DFT results

CuCdAs (P63mc) by r2SCAN meta-GGA → density 6.681 g cm⁻³, mean nearest-neighbor separation 2.498 Å, a-axis lattice constant 4.226 Å, lattice parameter c 8.063 Å, ⟨d⟩ from the Cd site to its 7 NNs 2.767 Å
Al2S3 (I4_1md, #109) by GGA-PBEsol → maximum phonon frequency at Γ (simulation cell) 534.2 cm^-1
Al2CuISe3 (Cm, #8) by v2-sregTM → calculated min. direct gap 1.508 eV
GaIn2N3 (P-3m1, #164), biaxially strained by +1% in the (0001) plane by GGA-PBEsol → calculated min. direct gap 0.551 eV